Na₃O₂₄Re₂Sr₂W₄Y [I4̄]
functional: HSE
calculated band gap Eg: 4.47 eV

ScOI [Pmmn]
functional: HSE
calculated direct gap Eg^dir: 3.41 eV
calculated band gap in the presence of spin-orbit coupling: 3.08 eV
calculated density: 4.15 g/cm³
energy relative to competing phases: 16 meV atom⁻¹

gallium orthoarsenate (GaAsO₄) [P2₁/c]
functional: HSE
calculated direct gap Eg^dir: 4.69 eV
calculated band gap in the presence of spin-orbit coupling: 4.55 eV

Ni2AlSi [P63/mmc]
functional: r²SCAN
net spin moment: 0.00 μB/atom